Calculated properties

GaAu₂Mg (space group P6₃/mmc), (101̄0) surface plane, 7.6 Å thick film; r²SCAN; mean nearest-neighbour (NN) spacing 2.646 angstrom; film thickness measured between the outermost atomic centers 6.065 angstrom; min. internuclear distance 2.559 angstrom
Zr2FeIn, (110) film, about 9 Å thick (on the ordered crystal's own axes), with Ga for the outermost In; GGA-PBEsol; mean nearest-neighbour (NN) spacing 2.656 angstrom; separation of the outermost nuclei along the surface normal 6.581 angstrom; nearest-neighbour distance from a substitution site to the rest of the slab 3.004 angstrom
Ti5Ru4Ga (space group P4/mmm), (110) surface, 4.3 Å film; r²SCAN; mean nearest-neighbour (NN) spacing 2.494 angstrom; film thickness measured between the outermost atomic centers 2.293 angstrom; min. internuclear distance 2.440 angstrom
Zr₄C₂TeSe (space group P6̄m2), (112̄0) surface plane, 6.9 Å thick film; r²SCAN; mean nearest-neighbour (NN) spacing 2.383 angstrom; film thickness measured between the outermost atomic centers 6.559 angstrom; min. internuclear distance 2.212 angstrom